Computed values

Within harmonic transition-state theory on RPBE//rev-vdW-DF2, the hydrogenation of hfac* by N2H4* to hfacH* and NH2NH* on Rh(100) (Hhfac: hexafluoroacetylacetone (enol), hfac: hexafluoroacetylacetonate) is found to have a common logarithm of the rate constant of the back reaction in s⁻¹ per site, at 300 °C and unit coverages of 8.9.